{"formula": "unpassivated Pt(111) surface", "case": "reaction Et* + H* → C2H6 (ligand's removal by adsorbed hydrogen; following C2H6 → Et* + H*), A = 1.07 nm² per surface cell", "xc": "r²SCAN+rVV10", "remark": "its electronic state is in doubt", "Bader charge on the reacting C atom in the transition state [e]": -0.11, "Bader charge on the reacting H atom in the transition state [e]": 0.09}
{"formula": "4H-SiC(0001), with one H on each top Si atom", "case": "etch step (*C)SiF3 + HF(g) → *CH + SiF4(g) (HF breaking the last Si-C back bond; once the site has reacted with 2 HF), 0.98 nm² cell", "xc": "r²SCAN+rVV10", "remark": "on the hexagonally stacked one of this polytype's two terraces; other bonds change too; the saddle covers only a later part of the step; charges from the smooth valence density", "Bader charge on the reacting C in the TS [e]": -2.49, "Bader charge on the reacting Si in the TS [e]": 3.18, "Bader charge on the reacting F in the TS [e]": -0.76, "Bader charge on the reacting H in the TS [e]": 0.45}
{"formula": "(111)-oriented gold with a clean surface", "case": "etch step CH3F(g) → CH3 (on 1 Au) + F (on 2 Au) (CH3F breaking its C-F bond), surface area of 1.16 nm² per cell", "xc": "r²SCAN+rVV10", "remark": "a structure isn't fully relaxed", "Bader charge on the reacting C atom in the transition state [e]": 0.04, "Bader charge on the reacting F atom in the transition state [e]": -0.62}